Calculated properties

Task: estimate the r2SCAN+rVV10 result for W/Au(111) (single adatom, 3% biaxial compression) (remark: a lower site may have been missed; the adatom is metastable, as it's lower once it enters or rearranges the surface).
Answer: shortest distance to an Au atom at the most stable adsorption site 2.60 angstrom, had at the global-minimum site (zero at the clean surface's outermost atom) 1.92 angstrom, q_Bader at the most stable adsorption site 0.71 e and size of the adatom's Hirshfeld spin moment at its lowest-energy binding site 3.54 μ_B